* C12H8N4O2 (C2/m, monoclinic): r2SCAN+D3(BJ) cell length a 7.942 Å, b-axis length 6.154 Å, c lattice constant 10.13 Å, density 1.633 g/cm³, average distance from each atom to its closest neighbor 1.163 Å, angle β between the conventional lattice vectors a and c 99.35 deg
* HfTi2C2 (P6_3/mmc, hexagonal): LDA (remark: doubtful: it includes the strain energy of another functional's geometry) ΔH_f -0.75 eV/atom
* Y3RhPd2Ga3 (P-62m, hexagonal), using the Sc3RhPd2Ga3 cell parameters: r²SCAN computed band gap E_g 0.00 eV
* GaBN2 (P-4m2, tetragonal), -1% [110] uniaxial strain: r²SCAN (remark: doubtful: the result may have an error that comes from the set-up or the analysis) directionally averaged hole effective mass (harmonic mean) 0.581 m₀